Calculations on the gas-phase reaction SiCl(CH3)3 + Si(NH2)(OSiH3)3 → Si(CH3)3(NH2) + SiCl(OSiH3)3 (second reactant: a molecular model of an amino group on oxide; surface modeled: silicon oxynitride) with ωB97X-D3(BJ) yield a S(TS) − ΣS(isolated starting reactants) at 298 K and 1 bar for step 1 of 2 on the singlet path of -231.5 J/(mol K) and a zero-point correction to the barrier measured from the separated reactants for step 1 of 2 on the singlet pathway of 13.8 kJ/mol.
With ωB97X-D3(BJ), we obtain for the gas-phase ligand exchange Ir(MeCp)(cod) + AlH3 → IrH(cod) + AlH2(MeCp) (cod: 1,5-cyclooctadiene) a S(TS) − ΣS(isolated starting reactants) at 298 K and 1 bar for step 1 of 2 on the singlet path of -164.0 J/(mol K) and a zero-point correction to the barrier measured from the separated reactants for step 1 of 2 on the singlet pathway of 6.4 kJ/mol.
Calculations on the gas-phase ligand exchange MoF6 + AlCl3 → MoClF5 + AlCl2F with ωB97X-D3(BJ) yield a S(TS) − ΣS(isolated starting reactants) at 298 K and 1 bar for step 2 of 2 on the singlet path of -154.6 J/(mol K) and a zero-point correction to the barrier measured from the separated reactants for step 2 of 2 on the singlet pathway of 3.7 kJ/mol.
With ωB97X-D3(BJ), we obtain for the gas-phase silylation RhCl3 + SiH4 → Rh(SiH3)Cl2 + HCl (remark: a ground state's spin is unsure) a transition-state entropy at 298 K and 1 bar (relative to the separated reactants, triplet path) of -120.6 J/(mol K) and a zero-point contribution to the transition-state enthalpy (relative to the separated reactants, triplet path) of 0.2 kJ/mol.
With ωB97X-D3(BJ), we obtain for the gas-phase reaction Si(CH3)3(N(CH3)2) + Si(NH2)4 → Si(CH3)3(NH2) + Si(NH2)3(N(CH3)2) (second reactant: a molecular model of an amino group; surface modeled: silicon nitride) a S(TS) − ΣS(isolated starting reactants) at 298 K and 1 bar for step 1 of 2 on the singlet path of -210.7 J/(mol K) and a zero-point correction to the barrier measured from the separated reactants for step 1 of 2 on the singlet pathway of 12.4 kJ/mol.
With ωB97X-D3(BJ), we obtain for the gas-phase protolysis Ru(EtCp)(dmpd) + HI → Ru(EtCp)I + Hdmpd (Hdmpd: 2,4-dimethyl-1,3-pentadiene, dmpd: 2,4-dimethylpentadienyl) a S(TS) − ΣS(isolated starting reactants) at 298 K and 1 bar for step 2 of 2 on the singlet path of -154.1 J/(mol K) and a zero-point correction to the barrier measured from the separated reactants for step 2 of 2 on the singlet pathway of 15.3 kJ/mol.
With ωB97X-D3(BJ), we obtain for the gas-phase ligand exchange Cu(iPr-amd) + AlH(CH3)2 → CuH + Al(iPr-amd)(CH3)2 (iPr-amd: N,N'-diisopropylacetamidinate) a S(TS) − ΣS(isolated starting reactants) at 298 K and 1 bar for step 2 of 2 on the singlet path of -212.4 J/(mol K) and a zero-point correction to the barrier measured from the separated reactants for step 2 of 2 on the singlet pathway of 10.5 kJ/mol.
With ωB97X-D3(BJ), we obtain for the homogeneous gas-phase silylation step RhCl(CO)2 + SiH2Cl2 → Rh(SiHCl2)(CO)2 + HCl a S(TS) − ΣS(isolated starting reactants) at 298 K and 1 bar for step 2 of 2 on the singlet path of -164.3 J/(mol K) and a zero-point correction to the barrier measured from the separated reactants for step 2 of 2 on the singlet pathway of -7.1 kJ/mol.
Calculations on the gas-phase ligand exchange NbCl5 + Al(C2H5)3 → Nb(C2H5)Cl4 + Al(C2H5)2Cl with ωB97X-D3(BJ) yield a S(TS) − ΣS(isolated starting reactants) at 298 K and 1 bar for step 2 of 2 on the singlet path of -197.1 J/(mol K) and a zero-point correction to the barrier measured from the separated reactants for step 2 of 2 on the singlet pathway of 7.7 kJ/mol.
Calculations on the gas-phase reaction HfCp2Cl2 + HOSiH2OSiH2OH → Hf(OSiH2OSiH2OH)CpCl2 + CpH (path: direct proton transfer from the second OH; second reactant: a molecular model of a pair of neighbouring silanols; surface modeled: silica) with ωB97X-D3(BJ) yield a S(TS) − ΣS(isolated starting reactants) at 298 K and 1 bar for step 2 of 2 on the singlet path of -213.5 J/(mol K) and a zero-point correction to the barrier measured from the separated reactants for step 2 of 2 on the singlet pathway of -5.1 kJ/mol.
Calculations on the gas-phase allyl/hydride exchange Ni(C3H5)Cp + AlH3 → Ni(H)Cp + AlH2(CH2CHCH2) with ωB97X-D3(BJ) yield a transition-state entropy at 298 K and 1 bar (relative to the separated reactants, triplet path, step 1 of 2) of -139.1 J/(mol K) and a zero-point contribution to the transition-state enthalpy (relative to the separated reactants, triplet path, step 1 of 2) of 7.5 kJ/mol.
With ωB97X-D3(BJ), we obtain for the formation of MoH(O)(BH2O)Br2 from MoO2Br2 and BH3 via gas-phase addition a S(TS) − ΣS(isolated starting reactants) at 298 K and 1 bar for step 2 of 2 on the singlet path of -143.2 J/(mol K) and a zero-point correction to the barrier measured from the separated reactants for step 2 of 2 on the singlet pathway of 9.9 kJ/mol.
Calculations on the gas-phase protolysis TaCl5 + N2H4 → Ta(NH2NH)Cl4 + HCl with ωB97X-D3(BJ) yield a S(TS) − ΣS(isolated starting reactants) at 298 K and 1 bar for step 1 of 2 on the singlet path of -185.9 J/(mol K) and a zero-point correction to the barrier measured from the separated reactants for step 1 of 2 on the singlet pathway of 5.6 kJ/mol.
With ωB97X-D3(BJ), we obtain for the ligand-exchange pathway from Hf(CH3O)4 + AlH3 to HfH(CH3O)3 + AlH2(CH3O) in the gas phase a S(TS) − ΣS(isolated starting reactants) at 298 K and 1 bar for step 2 of 2 on the singlet path of -150.3 J/(mol K) and a zero-point correction to the barrier measured from the separated reactants for step 2 of 2 on the singlet pathway of 17.1 kJ/mol.
Calculations on the gas-phase ligand exchange Cu(Me-amd) + BH3 → CuH + BH2N(C(CH3)(NCH3))(CH3) (Me-amd: N,N'-dimethylacetamidinate) with ωB97X-D3(BJ) yield a S(TS) − ΣS(isolated starting reactants) at 298 K and 1 bar for step 2 of 2 on the singlet path of -166.0 J/(mol K) and a zero-point correction to the barrier measured from the separated reactants for step 2 of 2 on the singlet pathway of 12.2 kJ/mol.
With ωB97X-D3(BJ), we obtain for the ligand-exchange pathway from IrF6 + BCl3 to IrClF5 + BCl2F in the gas phase a transition-state entropy at 298 K and 1 bar (relative to the separated reactants, quartet path, step 2 of 2) of -147.4 J/(mol K) and a zero-point contribution to the transition-state enthalpy (relative to the separated reactants, quartet path, step 2 of 2) of 1.6 kJ/mol.
With ωB97X-D3(BJ), we obtain for the gas-phase ligand exchange CoCp2 + AlCl3 → CoCpCl + AlCpCl2 (remark: spin-contaminated) a transition-state entropy at 298 K and 1 bar (relative to the separated reactants, doublet path, step 1 of 2) of -178.8 J/(mol K) and a zero-point contribution to the transition-state enthalpy (relative to the separated reactants, doublet path, step 1 of 2) of 5.2 kJ/mol.
With ωB97X-D3(BJ), we obtain for the gas-phase silylation Ir(acac)(CO)2 + SiHCl3 → Ir(SiCl3)(CO)2 + Hacac (Hacac: acetylacetone (enol), acac: acetylacetonate) a S(TS) − ΣS(isolated starting reactants) at 298 K and 1 bar for step 2 of 2 on the singlet path of -164.4 J/(mol K) and a zero-point correction to the barrier measured from the separated reactants for step 2 of 2 on the singlet pathway of -4.9 kJ/mol.
With ωB97X-D3(BJ), we obtain for the ligand-exchange pathway from MoF6 + AlH(CH3)2 to MoHF5 + Al(CH3)2F in the gas phase a S(TS) − ΣS(isolated starting reactants) at 298 K and 1 bar for step 1 of 2 on the singlet path of -152.7 J/(mol K) and a zero-point correction to the barrier measured from the separated reactants for step 1 of 2 on the singlet pathway of 5.6 kJ/mol.
With ωB97X-D3(BJ), we obtain for the gas-phase reaction of Co(CO)2(NO) with Si2H6 giving the oxidative-addition product Co(SiH3)2(CO)2(NO) (remark: spin-contaminated) a S(TS) − ΣS(isolated starting reactants) at 298 K and 1 bar for step 2 of 2 on the singlet path of -186.4 J/(mol K) and a zero-point correction to the barrier measured from the separated reactants for step 2 of 2 on the singlet pathway of 12.9 kJ/mol.
Calculations on gas-phase SiH2Cl2 oxidative addition at the rhodium center of [Rh(acac)(CO)] affording [Rh(SiH2Cl)(acac)Cl(CO)] (acac: acetylacetonate) with ωB97X-D3(BJ) yield a S(TS) − ΣS(isolated starting reactants) at 298 K and 1 bar for step 2 of 2 on the singlet path of -189.8 J/(mol K) and a zero-point correction to the barrier measured from the separated reactants for step 2 of 2 on the singlet pathway of 3.4 kJ/mol.
Calculations on the gas-phase oxidative addition RhCp + CH4 → RhH(CH3)Cp with ωB97X-D3(BJ) yield a S(TS) − ΣS(isolated starting reactants) at 298 K and 1 bar for step 2 of 2 on the singlet path of -129.8 J/(mol K) and a zero-point correction to the barrier measured from the separated reactants for step 2 of 2 on the singlet pathway of -2.4 kJ/mol.
With ωB97X-D3(BJ), we obtain for the gas-phase ligand exchange Nb((CH3)3CN)(N(CH3)2)3 + BH3 → NbH((CH3)3CN)(N(CH3)2)2 + BH2N(CH3)2 a S(TS) − ΣS(isolated starting reactants) at 298 K and 1 bar for step 2 of 2 on the singlet path of -158.5 J/(mol K) and a zero-point correction to the barrier measured from the separated reactants for step 2 of 2 on the singlet pathway of 13.9 kJ/mol.
Calculations on the gas-phase reaction of Ir(acac)(CO)2 with SiCl4 to give IrCl(CO)2 and SiCl3OC(CH3)(CHC(CH3)(O)) by ligand exchange (acac: acetylacetonate) with ωB97X-D3(BJ) yield a S(TS) − ΣS(isolated starting reactants) at 298 K and 1 bar for step 1 of 2 on the singlet path of -184.0 J/(mol K) and a zero-point correction to the barrier measured from the separated reactants for step 1 of 2 on the singlet pathway of 1.6 kJ/mol.
Calculations on the gas-phase reaction of Rh(CH2CHCH2)(CO)2 with H2 giving the oxidative-addition product RhH2(CH2CHCH2)(CO)2 with ωB97X-D3(BJ) yield a S(TS) − ΣS(isolated starting reactants) at 298 K and 1 bar for step 2 of 2 on the singlet path of -115.9 J/(mol K) and a zero-point correction to the barrier measured from the separated reactants for step 2 of 2 on the singlet pathway of 10.7 kJ/mol.
Calculations on the homogeneous gas-phase silylation step PtCl2(CO)2 + SiH4 → Pt(SiH3)Cl(CO)2 + HCl with ωB97X-D3(BJ) yield a S(TS) − ΣS(isolated starting reactants) at 298 K and 1 bar for step 2 of 2 on the singlet path of -117.1 J/(mol K) and a zero-point correction to the barrier measured from the separated reactants for step 2 of 2 on the singlet pathway of -2.5 kJ/mol.
Calculations on the gas-phase ligand exchange Ta(CH3)3Cl2 + AlH3 → TaH(CH3)2Cl2 + AlH2(CH3) with ωB97X-D3(BJ) yield a S(TS) − ΣS(isolated starting reactants) at 298 K and 1 bar for step 2 of 2 on the singlet path of -157.5 J/(mol K) and a zero-point correction to the barrier measured from the separated reactants for step 2 of 2 on the singlet pathway of 13.1 kJ/mol.
With ωB97X-D3(BJ), we obtain for the gas-phase reaction Al(CH3CH(CH3)O)(CH3)2 + Si(OH)3(Si(OH)3) → Al(Si(OH)3)(CH3)2 + Si(OH)3(OCH(CH3)2) (second reactant: a molecular model of an oxygen vacancy, which is an Si-Si bond; surface modeled: silica) (remark: another of the model's groups binds in the highest saddle, which may lie too low) a S(TS) − ΣS(isolated starting reactants) at 298 K and 1 bar for step 2 of 2 on the singlet path of -245.1 J/(mol K) and a zero-point correction to the barrier measured from the separated reactants for step 2 of 2 on the singlet pathway of 10.2 kJ/mol.
With ωB97X-D3(BJ), we obtain for the gas-phase ligand exchange Ir(acac)(CO)2 + AlH3 → IrH(CO)2 + AlH2(acac) (acac: acetylacetonate) a S(TS) − ΣS(isolated starting reactants) at 298 K and 1 bar for step 2 of 2 on the singlet path of -151.3 J/(mol K) and a zero-point correction to the barrier measured from the separated reactants for step 2 of 2 on the singlet pathway of 10.3 kJ/mol.
Calculations on the gas-phase reaction RuCp2 + SiF(OSiH3)3 → RuCpF + Si(OSiH3)3(cyclo[CHCHCHCHCH]) (second reactant: a molecular model of a fluoride; surface modeled: silica) with ωB97X-D3(BJ) yield a S(TS) − ΣS(isolated starting reactants) at 298 K and 1 bar for step 1 of 2 on the singlet path of -208.6 J/(mol K) and a zero-point correction to the barrier measured from the separated reactants for step 1 of 2 on the singlet pathway of 1.0 kJ/mol.
Calculations on the gas-phase reaction WCl5 + N2H4 → W(NH2NH)Cl4 + HCl with ωB97X-D3(BJ) yield a transition-state entropy at 298 K and 1 bar (relative to the separated reactants, doublet path, step 2 of 2) of -175.2 J/(mol K) and a zero-point contribution to the transition-state enthalpy (relative to the separated reactants, doublet path, step 2 of 2) of -2.3 kJ/mol.
With ωB97X-D3(BJ) (ωB97X-V for some structures), we obtain for the formation of RuH(O)3(BH2O) from RuO4 and BH3 via gas-phase addition (remark: spin-contaminated) a S(TS) − ΣS(isolated starting reactants) at 298 K and 1 bar for step 2 of 2 on the singlet path of -127.9 J/(mol K) and a zero-point correction to the barrier measured from the separated reactants for step 2 of 2 on the singlet pathway of 4.9 kJ/mol.